compound, space group, system, functional, remark, result
PuSe2, P4/nmm, "+1.5% biaxial strain in the (001) plane, other dimensions held", optB86b-vdW, -, electronic density of states near the Fermi level (within about 0.2 eV) 2.009 states/eV per atom; spin polarization around the Fermi energy 92.20 %; maximum spin magnetic moment on a single atom 5.021 Bohr magnetons
AgAlGeS4, "I-4, tetragonal", "+2% uniaxial strain along [001], other dimensions held", PET-OMAD-S+D3(BJ) (machine-learned potential), -, E_strain 1.768 meV/atom; stress along the uniaxial loading direction (positive for tension) 1.347 GPa
Cs2CrF4, "I4/mmm, tetragonal", -, HSE, not the ground state, maximum spin magnetic moment on a single atom 3.342 Bohr magnetons
Zr2FeIr2CoAl2, P-4m2, -, GGA-PBEsol, -, electronic density of states near the Fermi level (within about 0.2 eV) 0.328 states/eV per atom; spin polarization around the Fermi energy -1.85 %; maximum spin magnetic moment on a single atom 0.965 Bohr magnetons